First-principles data

aqueous reaction of HF with B(OH)₂-OSi(OH)₃ (a model cluster for borosilicate glass) that breaks the B–O bond, A-type (associative) path, +1 explicit H2O, 1 M etchant
functional: DLPNO-CCSD(T)/CBS//B3LYP-D4 plus ωB97M-V/SMD solvation
remark: this method missed its lab check
Gibbs free energy of the third intermediate (adduct) relative to the separated reactants at 25 °C: 44.7 kJ/mol
ΔGPC relative to isolated reactants (T = 25 °C): 12.3 kJ/mol

aqueous-phase Si-N cleavage by HF + HCl in Si(NH₂)(OH)₂-NH₂ (SiN cluster model), explicit solvation by 3 extra waters, 1 molar etchant in preassociated form, associative channel
functional: ωB97M-V/C-PCM//B3LYP-D4
remark: this method missed its lab check
Gibbs free energy of the third intermediate (adduct) relative to the separated reactants at 25 °C: -126.4 kJ/mol
Gibbs free energy change at 25 °C on going from the separated reactants to transition state 4 (breaking of the Si-N bond): -85.1 kJ/mol
ΔGPC relative to isolated reactants (T = 25 °C): -156.0 kJ/mol

the aqueous cleavage of the Si-O bond of SiF3-OHf(OH)3 (a cluster model of a silicate of Hf) by HF, 3 further explicit waters, etchant at 1 mol/L, associative path
functional: ωB97M-V/C-PCM//B3LYP-D4
remark: this method missed its lab check; includes the metal's uptake of water; the metal may hold too few waters; forms with a further bridge, which can be much lower, were left out
Gibbs free energy of the third intermediate (adduct) relative to the separated reactants at 25 °C: -78.7 kJ/mol
Gibbs free energy change from the separated reactants to the fourth intermediate (an adduct) at 25 °C: -70.8 kJ/mol
relative free energy ΔG of the Si–O bond-breaking transition state TS5 at 25 °C (separated reactants taken as zero): -49.5 kJ/mol
ΔGPC relative to isolated reactants (T = 25 °C): -60.8 kJ/mol

the aqueous cleavage of the Si-N bond of Si(NH2)2(OH)-N(SiH3)2 (a cluster model of silicon nitride) by F⁻ with NH4⁺, 3 further explicit waters, etchant at 1 mol/L, its parts already together, associative path
functional: ωB97M-V/C-PCM//B3LYP-D4
remark: this method missed its lab check
Gibbs free energy of the third intermediate (adduct) relative to the separated reactants at 25 °C: -25.8 kJ/mol
ΔG_TS4 relative to the sum of the isolated reactants (transfer of 2 H, T = 25 °C): 50.6 kJ/mol
Gibbs free energy change from the separated reactants to the fourth intermediate (an adduct) at 25 °C: 34.7 kJ/mol
relative free energy ΔG of the Si–N bond-breaking transition state TS5 at 25 °C (separated reactants taken as zero): 37.2 kJ/mol
ΔGPC relative to isolated reactants (T = 25 °C): -35.1 kJ/mol